{"formula": "bare AlN(10-10)", "case": "band of the Mo-Cl stretch of Cl bonded to Mo (mixed with the motion of the slab's own bonds; one mode per cell) at the reacting site after the step MoO2Cl2 → MoO2Cl* + Cl*, 0.9 nm² cell", "xc": "DFT (PBEsol)", "remark": "not checked against measurements; the product may have lower forms; less sure, as it couples to atoms that were held", "infrared intensity I⊥ (per cell, field perpendicular to the surface plane) [km/mol]": 13}
{"formula": "CaF2", "sg": "Fm-3m", "case": "La on Ca's site, in its lowest form at each charge", "xc": "HSE06 hybrid DFT", "remark": "not checked against measurements", "ε(+/0) − Ev [eV]": 8.59, "pressure coefficient of ε(+1/0) − EV [meV/GPa]": 18, "pressure coefficient of EC − ε(+1/0) [meV/GPa]": 58}
{"formula": "clean RuAl(110)", "case": "surface Ru atom (bonded to 6 Al and 4 Ru, and to S of the adsorbate; 0.1 Å above the adsorbate-free surface's top heavy atom; one of 2 alike) beside intact adsorbed MeSH, coverage 1.00 per nm²", "xc": "RPBE ΔSCF on r²SCAN+rVV10 geometries", "remark": "its lab check passed, but had no case like this; its calibration, in a metal, may not carry over; at best metastable, as a reacted form is lower", "Ru 3d5/2 core-level binding energy relative to EF (calibrated against one experimental peak) [eV]": 278.91}
{"formula": "monoclinic HfO2", "sg": "P21/c", "case": "C on O's site next to N on O's site, charge +1, on the O site with 3 Hf at 2.04 to 2.14 Å, atom: C with 1 N at 1.30 Å and 4 Hf at 2.31 to 2.84 Å, part of the defect", "xc": "HSE06 ΔSCF on r²SCAN geometries", "remark": "such values missed their lab check", "C 1s XPS chemical shift vs. interstitial C (q = +4) [eV]": -7.82}
{"formula": "native oxide of tungsten, modeled as amorphous WO3 with 4.1 OH per nm²", "case": "reaction C2H5O* → C2H4O + H* at a full inhibitor layer of ethanol (bound by EtOH + OH* → C2H5O* + H2O; 3.4 per nm²), 1.46 nm² cell", "xc": "HSE06-D3(BJ)//r²SCAN+rVV10", "remark": "r2SCAN+rVV10 missed its lab check on layers' densities and losses; its electronic state is in doubt; may be too low, as electrons probably enter the slab's coarsely sampled conduction band; one patch of a glass that a learned potential made", "activation energy barrier [eV]": 2.38, "reaction energy before product desorption [eV]": 2.15, "ΔE_rxn (separated products) [eV]": 2.91, "energy required to desorb the gaseous product [eV]": 0.77}
{"formula": "amorphous Ga-Zn oxide (Ga:Zn = 5:1)", "case": "H atom (neighbours Ga at 1.57 Å (which has 3 O), Zn at 1.96 Å (3 O); nearest O at 2.47 and 2.67 Å; H at 2.12 Å) at an O vacancy holding two H (charge +1; as two H on metals; the missing O was bonded to 2 Ga and 2 Zn; nearest metals Ga at 2.0 Å, Zn at 2.0 Å, Zn at 2.3 Å, Ga at 2.4 Å and Ga at 3.3 Å)", "xc": "LAK on r²SCAN geometries", "remark": "a learned potential made the glass; this form is never the stable one in HSE06", "s-projected atomic spin population (PAW sphere) [electrons]": 0.018}
{"formula": "the gas-phase reaction Ir(cod)Cp → Ir(cod) + Cp", "case": "cod: 1,5-cyclooctadiene", "xc": "a collision-limit estimate on PBE0-D3(BJ) with Lindemann falloff", "remark": "not checked against measurements", "log k upper limit (base 10, k in s⁻¹) at 300 °C and 100 Pa N2": -21.8}
{"formula": "reaction SiFI* → SiI* + F* on Si-terminated ZrSi2(021) (axes c < a < b)", "xc": "RPBE//rev-vdW-DF2", "remark": "not checked against measurements", "ΔrE for separately adsorbed species [eV]": -0.38}